Calculated properties

Formula; Space group; Case; Functional; Remark; Result
Mg2ScZn; P4mm; -; r²SCAN; -; "density of states within about 0.2 eV of the Fermi level 0.721 states/eV per atom; Drude plasma energy (mean over directions) 4.797 eV; Drude plasma energy (in the basal plane) 4.927 eV; Drude plasma energy (along c) 4.527 eV; resistivity times mean free path, ρλ (mean over directions) 12.46 10⁻¹⁶ Ω m²; resistivity times mean free path, ρλ (in the basal plane) 12.17 10⁻¹⁶ Ω m²"
HfAgPtZn; I-4m2; in the unit cell of HfRhPtZn; LDA; -; "density of states within about 0.2 eV of the Fermi level 0.532 states/eV per atom; mean Fermi velocity 3.743 10⁵ m/s"
TiTaWRh; F-43m; -; HSEsol; doubtful; density of states within about 0.2 eV of the Fermi level 0.274 states/eV per atom
LiY4Zn2Al; R-3m; -; SG4; -; density of states within about 0.2 eV of the Fermi level 1.014 states/eV per atom
cubic LaH2; -; +3% (110) biaxial strain; HSE06; -; "density of states within about 0.2 eV of the Fermi level 0.255 states/eV per atom; mean Fermi velocity 6.395 10⁵ m/s; energy relative to the unstrained cell 11.52 meV/atom; mean in-plane stress, positive in tension 3.960 GPa"
MoPd4; I4/m; +3% (001) biaxial strain; HSE06; -; "density of states within about 0.2 eV of the Fermi level 0.576 states/eV per atom; energy relative to the unstrained cell 13.61 meV/atom; mean in-plane stress, positive in tension 4.721 GPa"
Eu2CuZn; R3m; -; LDA; -; "density of states within about 0.2 eV of the Fermi level 1.216 states/eV per atom; mean Fermi velocity 2.465 10⁵ m/s; spin polarisation near the Fermi level 37.18 %; largest spin moment on one atom 6.787 μB"
Sc4ZrC4; I4/m; -; HSE06; -; density of states within about 0.2 eV of the Fermi level 0.524 states/eV per atom
MoCo2; Cmcm; at p = 15 GPa; LDA; -; density of states within about 0.2 eV of the Fermi level 1.068 states/eV per atom
BaPdCuSi; R3m; -; WC; -; "density of states within about 0.2 eV of the Fermi level 0.442 states/eV per atom; mean Fermi velocity 6.015 10⁵ m/s"
NiZnAl; P4_2/mmc; -; SCAN; -; density of states within about 0.2 eV of the Fermi level 0.349 states/eV per atom
ordered RuGe0.5Sn0.5; P4/mmm; -; r²SCAN+rVV10; -; "density of states within about 0.2 eV of the Fermi level 0.199 states/eV per atom; mean Fermi velocity 6.426 10⁵ m/s"
LaAgZn2; F-43m; -; MS-B86bl; -; "density of states within about 0.2 eV of the Fermi level 0.436 states/eV per atom; mean Fermi velocity 5.063 10⁵ m/s"
RuCoAl2; Fm-3m; -; LDA (VWN); -; "density of states within about 0.2 eV of the Fermi level 0.606 states/eV per atom; mean Fermi velocity 4.382 10⁵ m/s"
CaSn2; Fd-3m; -; PBEsol; doubtful; density of states within about 0.2 eV of the Fermi level 0.216 states/eV per atom
GaH3; Immm; in the unit cell of AlH3; HSE06+D3(BJ); -; density of states within about 0.2 eV of the Fermi level 0.043 states/eV per atom